First-principles data

aluminum substituting for hafnium near the interface of amorphous HfO2 on amorphous Al2O3, at a depth of 5.5 Å in amorphous HfO2 from interface 2, 6-fold coordinated by O by HSE06 hybrid DFT (remark: one site in one model; a metastable level; involves a charge at which the stack's own anions bond to each other; this method missed its lab check; includes rebonding) → vertical level above valence band of amorphous HfO2 (charge +1 to 0) 5.38 eV, relaxation energy after the vertical transition (charge +1 to 0) 3.98 eV, mass-weighted displacement ΔQ between the charge states (+1/0) 6.0 amu^½ Å